Computed values

## amorphous Ga2O3, Ga atom (bonded to 5 O; 2.89 Å from the defect) at interstitial H (charge +1; as a hydroxyl; nearest metals Ga at 2.5 Å, Ga at 2.5 Å, Ga at 2.8 Å, Ga at 2.9 Å and Ga at 3.2 Å)
HSE06 on r2SCAN geometries results
remark: such values missed their lab check; a learned potential made the glass; includes a lasting rearrangement of the glass
quadrupole coupling C_Q of ⁷¹Ga: 17.2 MHz

## amorphous In-Ga oxide (In:Ga = 1:5), Ga atom (bonded to 4 O at 1.81 to 1.85 Å), defect-free, quenched sample 8
r2SCAN with semicore states results
remark: such values missed their lab check; a learned potential made the glass; the sign means little, as η is near 1
quadrupole coupling C_Q of ⁷¹Ga: 6.6 MHz